At the rev-vdW-DF2 level, the reaction Rh(PF3)3* → Rh(PF3)2* + PF3* on Al/Rh-terminated RhAl(110) (remark: this method missed its lab check) shows an activation barrier from the adsorbed reactant of 0.57 eV.